With MACE-MPA-0 (machine-learned potential), we obtain for K2NaAs in F-43m (remark: without LO-TO splitting) a top optical phonon of 153 cm⁻¹.
Calculations on double perovskite barium indium tantalate with DFT (PBEsol) (remark: without LO-TO splitting) yield a top optical phonon of 812 cm⁻¹.
Calculations on CaZrCo2 in P4/mmm with HSE12 (remark: doubtful; without LO-TO splitting) yield a top optical phonon of 198 cm⁻¹.
With GAM, we obtain for CuSnBi in F-43m (at 1.5 GPa) (remark: without LO-TO splitting) a top optical phonon of 123 cm⁻¹.
Calculations on Hf4GaSi in I422 with DFT (PBEsol) (remark: without LO-TO splitting) yield a top optical phonon of 313 cm⁻¹.
With DFT (PBEsol), we obtain for Mo3GaC2 in P6_3/mmc (remark: without LO-TO splitting) a top optical phonon of 663 cm⁻¹.
Calculations on Ba3Sc2ZrO9 in P-3m1 (+1.5% equibiaxial strain in (11-20)) with DFT (PBEsol) (remark: without LO-TO splitting) yield a top optical phonon of 691 cm⁻¹.
With DFT (r2SCAN), we obtain for GaAl3As3Sb in Cm (-1.5% biaxial strain in the (100) plane, other dimensions held) (remark: without LO-TO splitting) a top optical phonon of 372 cm⁻¹.
Calculations on NiCu2 in I4/mmm (lattice fixed to that of NiAu2) with hybrid DFT (HSE06) (remark: without LO-TO splitting) yield a top optical phonon of 141 cm⁻¹.
With hybrid DFT (HSE06), we obtain for Ti2ZnSi in P4/mmm (remark: without LO-TO splitting) a top optical phonon of 377 cm⁻¹.
Calculations on FeAuNi in I4mm with hybrid DFT (HSE06) (remark: without LO-TO splitting) yield a top optical phonon of 234 cm⁻¹.
Calculations on Mn2Ge in P6_3/mmc (+4.5% [0001]/[11-20] shear strain) with hybrid DFT (HSE06) (remark: doubtful; without LO-TO splitting) yield a top optical phonon of 223 cm⁻¹.
Calculations on BaSrZrS4 in P21/m with DFT (r2SCAN) (remark: without LO-TO splitting) yield a top optical phonon of 416 cm⁻¹.
Calculations on Nb3Co2Cu in P-3m1 with MACE-MPA-0 (machine-learned potential) (remark: without LO-TO splitting) yield a top optical phonon of 246 cm⁻¹.
Calculations on ordered InSn0.5Ge0.5Te2 in P2/m with DFT (PBEsol) (remark: without LO-TO splitting) yield a top optical phonon of 135 cm⁻¹.
With DFT (PBEsol), we obtain for cubic Laves phase TaCr2 (ε_[111] = +2%, uniaxial) (remark: without LO-TO splitting) a top optical phonon of 416 cm⁻¹.
Calculations on SrAu2Zn2 in I4/mmm with MACE-MPA-0 (machine-learned potential) (remark: without LO-TO splitting) yield a top optical phonon of 136 cm⁻¹.
With AM05, we obtain for Sr2ZnO2Br2 in C2/m (remark: without LO-TO splitting) a top optical phonon of 675 cm⁻¹.
Calculations on Ga3AlP3N in Pmm2 with PET-OMat-S (machine-learned potential) (remark: without LO-TO splitting) yield a top optical phonon of 493 cm⁻¹.
Calculations on NbMnRuIr in F-43m with hybrid DFT (HSE06) (remark: without LO-TO splitting) yield a top optical phonon of 248 cm⁻¹.
Calculations on Ti2GaN in R-3m (at a pressure of 10 GPa) with PET-OMAD-S (machine-learned potential) (remark: without LO-TO splitting) yield a top optical phonon of 655 cm⁻¹.
Calculations on AgPbSeI in R3m with DFT (PBEsol) (remark: without LO-TO splitting) yield a top optical phonon of 133 cm⁻¹.
With DFT (PBEsol), we obtain for Nb2W3Co4 in P-3m1 (remark: doubtful: this method may have relaxed the cell to another structure than the given one; without LO-TO splitting) a top optical phonon of 260 cm⁻¹.
With DFT (PBEsol), we obtain for InBNP in P3m1 (at a pressure of 10 GPa) (remark: without LO-TO splitting) a top optical phonon of 982 cm⁻¹.
Calculations on SnAs2Se2Te2 in R3m with r2SCAN+rVV10 (remark: without LO-TO splitting) yield a top optical phonon of 198 cm⁻¹.
Calculations on Mn4Ni4BiSb3 in P-43m with PET-OMat-S (machine-learned potential) (remark: without LO-TO splitting) yield a top optical phonon of 229 cm⁻¹.
With DFT (r2SCAN), we obtain for Li2LaAgI6 in P-3m1 (remark: without LO-TO splitting) a top optical phonon of 312 cm⁻¹.
With hybrid DFT (HSE06), we obtain for ordered Mg0.25Cd0.5Hg0.25Te in P-42m (remark: without LO-TO splitting) a top optical phonon of 244 cm⁻¹.
Calculations on ordered Mg0.25Cd0.75S0.5Se0.5 in R3m with DFT (PBEsol) (remark: without LO-TO splitting) yield a top optical phonon of 294 cm⁻¹.
Calculations on HfCu2 in P6/mmm (+2.25% biaxial strain in (0001), no Poisson relaxation) with HSEsol (remark: without LO-TO splitting) yield a top optical phonon of 208 cm⁻¹.
With r2SCAN+D3(BJ), we obtain for Na2RhO2F in P-3m1 (remark: without LO-TO splitting) a top optical phonon of 535 cm⁻¹.
With DFT (PBEsol), we obtain for ordered Ti2Mo0.5W0.5C2 in Pm (+1.5% biaxial strain in (001), no Poisson relaxation) (remark: without LO-TO splitting) a top optical phonon of 684 cm⁻¹.